DFT results

formula, symmetry, case, theory, remark, Sharvin conductance per width G_Sh/W at a Fermi-level offset of -0.2 eV [G₀/nm], Sharvin conductance per width G_Sh/W at a Fermi-level offset of -0.1 eV [G₀/nm], Sharvin conductance per width G_Sh/W at a Fermi-level offset of +0.1 eV [G₀/nm], Sharvin conductance per width G_Sh/W at a Fermi-level offset of +0.2 eV [G₀/nm]
cubic PtAl2 (platinum dialuminide), "Fm-3m, cubic", "self-supporting film (orientation (110), thickness 1.88 nm), 9-layer slab at 300 K, current in the [1-10] direction", PBEsol on rescaled r2SCAN geometries, not checked against measurements, 16.7, 16.4, 16.1, 17.3